Simulation summary

| Crystal | System | Theory | Remark | Lowest-energy charge state when the Fermi level lies at the monolayer MoS2 valence-band edge [e] | Most stable charge state for EF at the CBM of single-layer MoS2 [e] |
|---|---|---|---|---|---|
| near-interface S vacancy complexed with 2 H atoms at a-Al2O3/monolayer MoS2 | 1.5 Å from interface 1 in monolayer MoS2 | HSE06+D3(BJ) | one site in one model; shallow levels aren't counted | 2 | 0.00 |